DFT results

We ran r²SCAN on AgAuIn4 in P4/nbm (1 + 1 superlattice) and found that its enthalpy of formation is -0.1 eV/atom.
When Pd5Pt5Ru2 in Pmma (superlattice, 2/2 stacking) is calculated with SevenNet-0 (machine-learned potential), the enthalpy of formation is 0.1 eV/atom.
We ran WC on Pb3SnS4 in Pmm2 and found that its enthalpy of formation is -0.6 eV/atom.
When NaCuMnTeSe in P3m1 (1 + 1 superlattice) is calculated with r²SCAN, the enthalpy of formation is -0.7 eV/atom.
When ordered Cs0.5K0.5NbN2 in F-43m is calculated with HSE06 (remark: doubtful: two programs disagree under PBEsol), the enthalpy of formation is -0.9 eV/atom.
We ran GGA-PBEsol on Mo3Rh in Pm-3n and found that its enthalpy of formation is 0.0 eV/atom.
When Cs2SnGeCl2Br4 in Cm (1 + 1 superlattice) is calculated with GGA-PBEsol, the enthalpy of formation is -1.3 eV/atom.
We ran PET-OMat-S (machine-learned potential) on LiCuAl2Se2S2 in P-4 (superlattice, 2/2 stacking) and found that its enthalpy of formation is -1.0 eV/atom.
We ran MACE-MPA-0 (machine-learned potential) on MnCoGe in Pnma and found that its enthalpy of formation is -0.2 eV/atom.
When Ni2CuSn in Amm2 is calculated with GGA-PBEsol, the enthalpy of formation is -0.2 eV/atom.
We ran GGA-PBEsol on ordered Ta0.5Nb0.5Co4Cu in P-4m2 (superlattice, 2/2 stacking) and found that its enthalpy of formation is -0.1 eV/atom.
When ordered In0.75Ga0.25Te0.25Se0.25S0.5 in Pm (superlattice, 2/2 stacking) is calculated with MS0 (remark: doubtful: it includes the strain energy of another functional's geometry), the enthalpy of formation is -0.4 eV/atom.
When Nb4FeCu in P4/nbm (1 + 1 superlattice) is calculated with LDA (remark: doubtful: it includes the strain energy of another functional's geometry), the enthalpy of formation is 0.0 eV/atom.
When AgCu6In in P-6m2 is calculated with r2SCAN+D3(BJ) (remark: doubtful: it includes the strain energy of another functional's geometry), the enthalpy of formation is 0.0 eV/atom.
When Ta2VMn in P4/mmm is calculated with GGA-PBEsol, the enthalpy of formation is -0.1 eV/atom.
We ran SevenNet-0 (machine-learned potential) on Ni3HgAl2 in P4/mmm and found that its enthalpy of formation is -0.4 eV/atom.
When Ca4Mg3Cd in Im-3m is calculated with mBEEF (remark: doubtful: it includes the strain energy of another functional's geometry), the enthalpy of formation is -0.1 eV/atom.
When FeIr3 in Pm-3m is calculated with SevenNet-0 (machine-learned potential) (remark: not the ground state), the enthalpy of formation is 0.0 eV/atom.
When Au2InSn in P-6m2 (superlattice, 1/1 stacking) is calculated with HSE06, the enthalpy of formation is -0.2 eV/atom.
When TiAl2 in Cmmm is calculated with GGA-PBEsol, the enthalpy of formation is -0.4 eV/atom.
When Sr2La2LiCuS2Te4 in C2/m (2 + 2 superlattice) is calculated with r²SCAN, the enthalpy of formation is -1.8 eV/atom.
We ran WC on Co4LiGaGe2 in P4/mmm (superlattice, 1/1 stacking) and found that its enthalpy of formation is -0.3 eV/atom.
When TaWRh4Ni2 in Amm2 (superlattice, 3/3 stacking) is calculated with GGA-PBEsol, the enthalpy of formation is -0.4 eV/atom.
When NbPd2Al in P6_3/mmc is calculated with TPSS (remark: doubtful: it includes the strain energy of another functional's geometry), the enthalpy of formation is -0.4 eV/atom.
We ran GGA-PBEsol on IrPtSi2 in P21/c (2 + 2 superlattice) and found that its enthalpy of formation is -0.8 eV/atom.
When RbTlF2 in Amm2 (3 + 3 superlattice) is calculated with LDA (remark: doubtful: it includes the strain energy of another functional's geometry), the enthalpy of formation is -2.5 eV/atom.
When Rb2Cd2SbBi in P4mm is calculated with GGA-PBEsol, the enthalpy of formation is -0.3 eV/atom.
We ran HSE06 on HfTiFe3As2 in R3m (2 + 2 superlattice) and found that its enthalpy of formation is -0.1 eV/atom.
When Cu2C2N2SeS in P3m1 (1 + 1 superlattice) is calculated with MACE-MPA-0 (machine-learned potential), the enthalpy of formation is 0.1 eV/atom.
We ran GGA-PBEsol on Ti6HfAl in P-6m2 (superlattice, 1/1 stacking) and found that its enthalpy of formation is -0.1 eV/atom.
When Mg2C3 (dimagnesium tricarbide) in C2/m is calculated with RPA@r2SCAN, the enthalpy of formation is 0.1 eV/atom. As measured, Mg2C3 (Pnnm) has a formation enthalpy of 79.5 kJ/mol (298 K).
We ran MACE-MPA-0 (machine-learned potential) on Zr3Ta3Al2 in R32 and found that its enthalpy of formation is -0.1 eV/atom.